Calculated properties

According to r2SCAN+rVV10, antipolar Pbca ZrO2 co-doped with 6.25% Y and 3.12% Ti on the cation sublattice and charge-compensated by 1.56% vacancies on the O sublattice (cell and ions relaxed to zero stress, single Zr29Y2TiO63 SQS cell) (remark: not checked against measurements) has a total energy difference with respect to the polar Pca2_1 polymorph of -13.3 meV per formula unit.
At the r2SCAN+rVV10 level, P21/c monoclinic ZrO2 with 3.12% La and 3.12% Al cation-site substitution and 1.56% compensating O-site vacancies (cell and ions relaxed to zero stress, single Zr30LaAlO63 SQS cell) (remark: not checked against measurements) shows a total energy difference with respect to the polar Pca2_1 polymorph of -18.1 meV per formula unit.
At the r2SCAN+rVV10 level, antipolar orthorhombic (Pbca) ZrO2 with La on 12.5% of the cation sites, Ge on 6.25% of the cation sites and compensating vacancies on 3.12% of the O sites (stress-free, one quasi-random Zr26La4Ge2O62 cell) (remark: not checked against measurements; the polar phase is strongly distorted; a more distorted form of the stress-free polar phase is lower; the antipolar phase is strongly distorted) shows a total energy difference with respect to the polar Pca2_1 polymorph of -5.8 meV per formula unit.
At the HSE06 on r2SCAN+rVV10 geometries level, (Lu, Ta)-codoped t-Hf0.5Zr0.5O2 (P42/nmc) with dopants on 12.5% and 12.5% of cation sites, respectively (cell and ions relaxed to zero stress, single Hf12Zr12Lu4Ta4O64 SQS cell) (remark: the same calculation in r2SCAN+rVV10 missed its lab check) shows a total energy difference with respect to the polar Pca2_1 polymorph of 17.1 meV per formula unit.
At the r2SCAN level, Sc,Nb:HfO2, orthorhombic Pbcn, 6.25% Sc + 6.25% Nb on cation sites (cell and ions relaxed to zero stress, single Hf28Sc2Nb2O64 SQS cell) (remark: not checked against measurements) shows a total energy difference with respect to the polar Pca2_1 polymorph of 11.9 meV per formula unit.
At the PBEsol level, cation-anion co-doped m-ZrO2 (P21/c), Ta on 12.5% of cation sites, N on 6.25% of anion sites (cell and ions relaxed to zero stress, single Zr28Ta4O60N4 SQS cell) (remark: not checked against measurements) shows a total energy difference with respect to the polar Pca2_1 polymorph of -65.0 meV per formula unit.
According to PBEsol, antipolar Pbca Hf0.5Zr0.5O2 co-doped with 12.5% Al and 6.25% Ce on the cation sublattice and charge-compensated by 3.12% vacancies on the O sublattice (cell and ions relaxed to zero stress, single Hf13Zr13Al4Ce2O62 SQS cell) (remark: not checked against measurements) has a total energy difference with respect to the polar Pca2_1 polymorph of 0.2 meV per formula unit.
At the r2SCAN level, P21/c monoclinic ZrO2 with 12.5% Gd and 6.25% Ti cation-site substitution and 3.12% compensating O-site vacancies (cell and ions relaxed to zero stress, single Zr26Gd4Ti2O62 SQS cell) (remark: not checked against measurements; the polar phase is strongly distorted) shows a total energy difference with respect to the polar Pca2_1 polymorph of -20.2 meV per formula unit.
At the PBEsol level, monoclinic P21/c ZrO2 co-doped with Lu (3.12%) and Ta (3.12%) on the cation sublattice (cell and ions relaxed to zero stress, single Zr30LuTaO64 SQS cell) (remark: not checked against measurements) shows a total energy difference with respect to the polar Pca2_1 polymorph of -51.4 meV per formula unit.
According to HSE06 on r2SCAN+rVV10 geometries, the tetragonal P42/nmc phase of Hf0.5Zr0.5O2 with Y (12.5% of cation sites) and Ge (6.25% of cation sites), charge-balanced by vacancies on 3.12% of the O sublattice (cell and ions relaxed to zero stress, single Hf13Zr13Y4Ge2O62 SQS cell) (remark: the same calculation in r2SCAN+rVV10 missed its lab check) has a total energy difference with respect to the polar Pca2_1 polymorph of -34.1 meV per formula unit.
At the LDA level, Hf0.5Zr0.5O2 in the tetragonal P42/nmc phase with 9.38% germanium substitution on the cation sublattice (cell and ions relaxed to zero stress, single Zr15Hf14Ge3O64 SQS cell) (remark: the same calculation in r2SCAN+rVV10 missed its lab check) shows a total energy difference with respect to the polar Pca2_1 polymorph of -26.8 meV per formula unit.
According to r2SCAN+rVV10, monoclinic (P21/c) Hf0.5Zr0.5O2 with Be on 3.12% of the cation sites and compensating vacancies on 1.56% of the O sites (stress-free, one quasi-random Zr16Hf15BeO63 cell) (remark: not checked against measurements) has a total energy difference with respect to the polar Pca2_1 polymorph of -40.1 meV per formula unit.
At the r2SCAN level, (Lu, Nb)-codoped t-Hf0.5Zr0.5O2 (P42/nmc) with dopants on 12.5% and 12.5% of cation sites, respectively (cell and ions relaxed to zero stress, single Hf12Zr12Lu4Nb4O64 SQS cell) (remark: the same calculation in r2SCAN+rVV10 missed its lab check) shows a total energy difference with respect to the polar Pca2_1 polymorph of 9.1 meV per formula unit.
According to PBEsol, Gd/Ta-codoped ZrO2 in the antipolar Pbca phase, 3.12 cation% Gd and 3.12 cation% Ta (cell and ions relaxed to zero stress, single Zr30GdTaO64 SQS cell) (remark: not checked against measurements) has a total energy difference with respect to the polar Pca2_1 polymorph of -11.8 meV per formula unit.
At the HSE06 on r2SCAN+rVV10 geometries level, Al,Nb:HfO2, orthorhombic Pbcn, 12.5% Al + 12.5% Nb on cation sites (cell and ions relaxed to zero stress, single Hf24Al4Nb4O64 SQS cell) (remark: not checked against measurements) shows a total energy difference with respect to the polar Pca2_1 polymorph of -52.2 meV per formula unit.
At the r2SCAN+rVV10 level, Hf0.5Zr0.5O2 in the tetragonal P42/nmc structure with Dy replacing 12.5% of the cations, charge-balanced by vacancies on 3.12% of the O sites (cell and ions relaxed to zero stress, single Hf14Zr14Dy4O62 SQS cell) (remark: this method missed its lab check; the tetragonal cell is distorted, and is tetragonal only on average; nearer to cubic than to tetragonal) shows a total energy difference with respect to the polar Pca2_1 polymorph of -24.8 meV per formula unit.
At the HSE06 on r2SCAN+rVV10 geometries level, monoclinic (P21/c) Hf0.5Zr0.5O2 with Ga on 3.12% of the cation sites and Ta on 3.12% of the cation sites (stress-free, one quasi-random Hf15Zr15GaTaO64 cell) (remark: not checked against measurements) shows a total energy difference with respect to the polar Pca2_1 polymorph of -65.3 meV per formula unit.
According to r2SCAN, monoclinic (P21/c) ZrO2 with La on 6.25% of the cation sites, Y on 6.25% of the cation sites and compensating vacancies on 3.12% of the O sites (stress-free, one quasi-random Zr28La2Y2O62 cell) (remark: not checked against measurements; the polar phase is strongly distorted) has a total energy difference with respect to the polar Pca2_1 polymorph of -16.6 meV per formula unit.
According to PBEsol, co-substituted antipolar Pbca-HfO2 with Al at a cation fraction of 3.12% and F at an anion fraction of 1.56% (cell and ions relaxed to zero stress, single Hf31AlO63F SQS cell) (remark: not checked against measurements) has a total energy difference with respect to the polar Pca2_1 polymorph of -8.1 meV per formula unit.
According to HSE06 on r2SCAN+rVV10 geometries, HfO2 in the monoclinic P21/c structure, cation sublattice 12.5% occupied by Ta and 3.12% vacant to compensate the dopant charge (cell and ions relaxed to zero stress, single Hf27Ta4O64 SQS cell) (remark: not checked against measurements) has a total energy difference with respect to the polar Pca2_1 polymorph of -75.5 meV per formula unit.
According to LDA, non-polar orthorhombic (Pbcn) Hf0.5Zr0.5O2 with Sc on 12.5% of the cation sites and Ta on 12.5% of the cation sites (stress-free, one quasi-random Hf12Zr12Sc4Ta4O64 cell) (remark: not checked against measurements) has a total energy difference with respect to the polar Pca2_1 polymorph of 111.8 meV per formula unit.
At the HSE06 on r2SCAN+rVV10 geometries level, ZrO2 in the tetragonal P42/nmc structure with Fe replacing 6.25% of the cations, charge-balanced by vacancies on 1.56% of the O sites (cell and ions relaxed to zero stress, single Zr30Fe2O63 SQS cell) (remark: the same calculation in r2SCAN+rVV10 missed its lab check) shows a total energy difference with respect to the polar Pca2_1 polymorph of 11.0 meV per formula unit.
At the PBEsol level, Hf0.5Zr0.5O2 in the tetragonal P42/nmc phase with 3.12% carbon substitution on the cation sublattice (cell and ions relaxed to zero stress, single Zr16Hf15CO64 SQS cell) (remark: the same calculation in r2SCAN+rVV10 missed its lab check; the tetragonal cell is distorted, and is tetragonal only on average) shows a total energy difference with respect to the polar Pca2_1 polymorph of 37.4 meV per formula unit.
According to HSE06 on r2SCAN+rVV10 geometries, Al/Ta-codoped ZrO2 in the antipolar Pbca phase, 6.25 cation% Al and 6.25 cation% Ta (cell and ions relaxed to zero stress, single Zr28Al2Ta2O64 SQS cell) (remark: not checked against measurements) has a total energy difference with respect to the polar Pca2_1 polymorph of 17.8 meV per formula unit.
According to LDA, P21/c monoclinic Hf0.5Zr0.5O2 with 6.25% La and 6.25% Sc cation-site substitution and 3.12% compensating O-site vacancies (cell and ions relaxed to zero stress, single Hf14Zr14La2Sc2O62 SQS cell) (remark: not checked against measurements; the polar phase is strongly distorted) has a total energy difference with respect to the polar Pca2_1 polymorph of -13.4 meV per formula unit.
At the PBEsol level, tetragonal (P42/nmc) HfO2 with Ca on 3.12% of the cation sites, compensating vacancies on 1.56% of the O sites and uncompensated vacancies on 1.56% of the O sites (stress-free, one quasi-random Hf31CaO62 cell) (remark: the same calculation in r2SCAN+rVV10 missed its lab check; the tetragonal cell is distorted, and is tetragonal only on average) shows a total energy difference with respect to the polar Pca2_1 polymorph of 46.4 meV per formula unit.
At the r2SCAN+rVV10 level, monoclinic P21/c Hf0.25Zr0.75O2 with uncompensated V_O on 6.25% of the O sites (cell and ions relaxed to zero stress, single Zr24Hf8O60 SQS cell) (remark: not checked against measurements) shows a total energy difference with respect to the polar Pca2_1 polymorph of -26.4 meV per formula unit.
At the r2SCAN+rVV10 level, La:HfO2 in the non-polar Pbcn phase, with La on 6.25% of cation sites and compensating V_O on 1.56% of O sites (cell and ions relaxed to zero stress, single Hf30La2O63 SQS cell) (remark: not checked against measurements) shows a total energy difference with respect to the polar Pca2_1 polymorph of 76.9 meV per formula unit.
According to PBEsol, HfO2 in the tetragonal P42/nmc structure with Gd replacing 6.25% of the cations, charge-balanced by vacancies on 1.56% of the O sites (cell and ions relaxed to zero stress, single Hf30Gd2O63 SQS cell) (remark: the same calculation in r2SCAN+rVV10 missed its lab check) has a total energy difference with respect to the polar Pca2_1 polymorph of 36.6 meV per formula unit.
At the HSE06 on r2SCAN+rVV10 geometries level, HfO2 in the tetragonal P42/nmc structure with Sc replacing 6.25% of the cations, charge-balanced by vacancies on 1.56% of the O sites (cell and ions relaxed to zero stress, single Hf30Sc2O63 SQS cell) (remark: the same calculation in r2SCAN+rVV10 missed its lab check) shows a total energy difference with respect to the polar Pca2_1 polymorph of 55.4 meV per formula unit.
According to PBEsol, N-doped antipolar Pbca ZrO2 (3.12% of anion sites) with charge-compensating vacancies on 1.56% of the O sites (relaxed lattice, Zr32O61N2 simulation cell) (remark: not checked against measurements) has a total energy difference with respect to the polar Pca2_1 polymorph of -8.4 meV per formula unit.
At the r2SCAN+rVV10 level, Y,Nb:HfO2, orthorhombic Pbcn, 3.12% Y + 3.12% Nb on cation sites (cell and ions relaxed to zero stress, single Hf30YNbO64 SQS cell) (remark: not checked against measurements) shows a total energy difference with respect to the polar Pca2_1 polymorph of 63.9 meV per formula unit.